Within rVV10, C₆H₉BF₃NO (P2₁/c, no. 14) is found to have a G_Hill of 7.81 GPa, a modulus of elasticity (Hill average) of 20.37 GPa and a Poisson's ratio ν_H in the Hill approximation of 0.304.

Within AM05, Sn₂Au₂CuAg (Immm, no. 71) is found to have a V/N of 18.9 Å^3/atom.

Within PBEsol, AlMn₃Cr₂ (P4/mmm, no. 123) (external pressure of 7.5 GPa) is found to have a density of states within about 0.2 eV of the Fermi energy of 0.687 states/eV per atom.

Nb2Co3Zn2 (R-3m) (spins ferromagnetic) was studied in LDA, where its density of states within about 0.4 eV of the Fermi energy equals 0.606 states/eV per atom, its spin polarisation near the Fermi level equals 8.53 % and its largest local magnetic moment (spin contribution) equals 0.576 μ_B.

Within LDA, C₂H₆Hg₂O₆S₂ (C2/c, no. 15) (external pressure of 6 GPa) is found to have a calculated band gap of 2.92 eV.

Within r2SCAN, AlAuS₂ (R3m, no. 160) is found to have a direction-averaged hole mass m_h (harmonic mean) of 0.624 m_0 and a median of the optical transition energies of 5.303 eV.

Within LDA, Ta₃Si₅Ge (C2, no. 5) is found to have a V/N of 14.3 Å^3/atom.

Within PBEsol, Ba4Sn (I4/m) is found to have an elastic tensor component C33 of 33.90 GPa, an elastic tensor component C44 of 12.18 GPa, a Poisson's ratio ν_H in the Hill approximation of 0.222, a polycrystalline P-wave velocity of 2.222 km s⁻¹, a polycrystalline shear wave velocity of 1.328 km s⁻¹ and a Debye temperature from elastic constants of 119.5 K.

CaIrSiSn (Cmc2₁, no. 36) (external pressure of 2 GPa) was studied in HSE06, where its calculated band gap equals 0.00 eV.

TaBiSr₂O₆ (Fm3̄m, no. 225) was studied in WC, where its electron effective mass m* equals 0.56 m_0.

SbGaF6 (R-3) was studied in PBEsol, where its G_Hill equals 20.50 GPa, its modulus of elasticity (Hill average) equals 43.15 GPa, its elastic tensor component C11 equals 37.98 GPa, its elastic tensor component C12 equals -12.17 GPa, its elastic tensor component C13 equals 16.37 GPa and its elastic tensor component C33 equals 58.67 GPa.

Ba₄PTe₂Br (I4/mmm, no. 139) was studied in PET-OMAD-S+D3(BJ) (machine-learned potential), where its softest optical mode frequency at q = 0 (negative if unstable) equals 42.04 cm^-1.